Computed values

## zinc blende Si0.5Ge0.5, -0.5% [110] uniaxial strain
GFN1-xTB (tight binding) results
computed band gap: 0.3 eV
experiment: Si0.5Ge0.5 (alloy, amorphous): optical gap = 1.43 eV (film, hydrogenated a-Si,Ge:H, about 50 at.% Ge, magnetron sputtered, Tauc plot)

## stannite Cu2HgGeTe4 (I-42m)
vdW-DF-cx results
remark: doubtful: it includes the strain energy of another functional's geometry
E_f: 0.0 eV/atom

## tetragonal Ba4MgTe5 (barium magnesium telluride) (No. 139)
PBEsol results
remark: without LO-TO splitting
maximum zone-center phonon frequency (no LO-TO splitting): 187 1/cm

## tetragonal intermetallic NbPd2Al (No. 123)
HSE06 results
C13: 166.4 GPa
C33: 248.5 GPa
C44: 112.6 GPa
isotropic Poisson ratio (VRH): 0.329
aggregate compressional wave velocity VP: 5.578 km s⁻¹
transverse wave speed cT in a polycrystalline solid: 2.817 km s⁻¹

## cubic Sc3FeO (scandium iron oxide) (No. 221)
PBEsol results
lowest Γ-point phonon frequency excluding acoustic modes (imaginary reported as negative): 111.8 1/cm

## cubic Be4Se3O (No. 215)
r2SCAN0+SOC results
computed smallest valence-to-conduction band gap at the same k-point: 3.463 eV

## trigonal ScAuS2 (scandium gold sulfide) (No. 156)
r2SCAN+D3(BJ)-ATM results
E_f: -1.3 eV/atom

## BeZn3Te4 (I-42m), +1% biaxial strain in the (001) plane
PBEsol results
remark: without LO-TO splitting
maximum zone-center phonon frequency (no LO-TO splitting): 436 1/cm

## triclinic AlTlZnSeTe3 (No. 1)
r2SCAN results
atomic volume: 31 Å^3/atom

## Ti3InN (Pm-3m), +2% biaxial strain in the (001) plane
LDA results
atomic volume: 14 Å^3/atom

## tetragonal Co2B (cobalt boride) (No. 140), under 8 GPa
HSE12s results
remark: doubtful: it relaxed to a cell whose proportions differ from the given one's by over 8%
total magnetic moment per atom: 1.3 μ_B/atom
experiment: Co2B (Al2Cu type, I4/mcm) at ambient pressure: saturation moment per atom = 0.507 μB (bulk magnetic measurements)

## tetragonal FePtP (iron platinum phosphide) (No. 129)
LDA results
DOS within ~0.2 eV of EF: 0.822 states/eV per atom

## cubic Cs2SrZnBr6 (cesium strontium zinc bromide) (No. 225)
r2SCAN+rVV10 results
computed band gap: 3.7 eV

## orthorhombic ordered Hf1.5Ti0.5Sn (No. 42)
rev-vdW-DF2 results
E_f: -0.1 eV/atom

## monoclinic ordered Sc2Se0.5S2.5 (No. 6)
r2SCAN results
mean electronic dielectric constant ε∞: 6.711
isotropically averaged refractive index n(λ → ∞): 2.591

## tetragonal intermetallic Y3ScPt4 (No. 123)
PBEsol results
lowest Γ-point phonon frequency excluding acoustic modes (imaginary reported as negative): 44.06 1/cm
basal-plane ρe-ph at 300 K: 13.29 μΩ·cm
ρc (phonon-limited, 300 K): 20.17 μΩ·cm
electron-phonon coupling constant λ: 0.428
300 K electron mean free path: 7.413 nm

## hexagonal ZrNiSi (zirconium nickel silicide) (No. 186)
AM05 results
remark: doubtful: it includes the strain energy of another functional's geometry
E_f: -1.0 eV/atom

## MnB (Cmcm)
PET-OMat-S (machine-learned potential) results
lowest Γ-point phonon frequency excluding acoustic modes (imaginary reported as negative): 247.3 1/cm

## tetragonal ordered TaTiGe0.5Si0.5 (No. 99)
PBEsol results
atomic volume: 16 Å^3/atom

## Zr2N2Se (P63/mmc), +1% biaxial strain in the (0001) plane
r2SCAN results
atomic volume: 16 Å^3/atom

## monoclinic CaAs2 (calcium arsenide) (No. 12)
rVV10 results
remark: doubtful: it includes the strain energy of another functional's geometry
relative energy E_rel (reference: P21/m structure): 102.3 meV/atom

## tetragonal intermetallic BaMg2Cu2 (No. 139)
PET-OMat-S (machine-learned potential) results
atomic volume: 24 Å^3/atom

## orthorhombic ordered Sn1.5Si1.5Pb (No. 38)
HSE06 results
lowest Γ-point phonon frequency excluding acoustic modes (imaginary reported as negative): 24.81 1/cm

## rhombohedral intermetallic BaSrCuZn (No. 160)
PBEsol results
K0: 19 GPa